First-principles data

tetragonal SrTiO3 in I4/mcm, Si substituting for O (4-fold site), 1 in 24
functional: SOGGA
ΔE_sub: 10.4 eV

Au4Cu2Sr3 in C2/m, No. 12
functional: BEEF-vdW
DOS near EF (about ±0.4 eV): 0.381 states/eV per atom